Calculated properties

r2SCAN run on SSn5Te4 (Imm2, #44), -1.5% (100) biaxial strain finished: largest Sn–ligand distance in the first coordination shell = 3.642 Å, ε_⊥ (normal to the (100) plane) = 0.886 %
r2SCAN+rVV10 run on TlI-type SSn finished: largest Sn–ligand distance in the first coordination shell = 2.892 Å
r2SCAN run on Ag2Cu4In3PdSn2 (Pm, #6), +2% axial strain in the [001] direction finished: largest Sn–ligand distance in the first coordination shell = 3.282 Å, mean transverse normal strain = -0.727 %